* RbPu₃F₁₀ (Fm-3m): DFT (r2SCAN) net magnetic moment μ 0.7 μ_B/atom
* BiCu₆O₈Br (Fm-3m): DFT (r2SCAN) net magnetic moment μ 0.0 μ_B/atom
* AgTcH₂Cl₈ (P-1): r2SCAN+rVV10 net magnetic moment μ 0.0 μ_B/atom
* Na₂LaCeF₈ (I-4m2): r2SCAN+U net magnetic moment μ 0.1 μ_B/atom
* Cs₂NbBr₆ (Fm-3m): r2SCAN+rVV10 net magnetic moment μ 0.1 μ_B/atom
* Cs₃CrCl₇ (P2₁/c): r2SCAN+U+rVV10 net magnetic moment μ 0.2 μ_B/atom
* Li₃BaCrN₃ (R-3): DFT (r2SCAN) net magnetic moment μ 0.0 μ_B/atom
* Nb₂Mn₃Ir (P6₃/mmc): DFT (r2SCAN) net magnetic moment μ 0.0 μ_B/atom
* Fe₂Al₃Si (Fd-3m): DFT (r2SCAN) net magnetic moment μ 0.0 μ_B/atom
* Fe₅B₂ (Cmmm): DFT (r2SCAN) net magnetic moment μ 1.7 μ_B/atom
* ScIr₄Sn₆ (I-42m): DFT (r2SCAN) net magnetic moment μ 0.0 μ_B/atom
* BaCuZnF₇ (P2₁/c): DFT (r2SCAN) net magnetic moment μ 0.0 μ_B/atom